According to ωB97X-D3(BJ), gaseous MoOFCl⁻ (doublet, anion of: chlorofluorooxomolybdenum) has a charge on the Mo atom from Hirshfeld population analysis (HPA) of 0.23 e, a charge on the O atom from Hirshfeld population analysis (HPA) of -0.46 e, a charge on the F atom from Hirshfeld population analysis (HPA) of -0.37 e, a charge on the Cl atom from Hirshfeld population analysis (HPA) of -0.41 e, an integrated spin density on the Mo atom (Hirshfeld partitioning) of 0.93 and an integrated spin density on the O atom (Hirshfeld partitioning) of -0.03.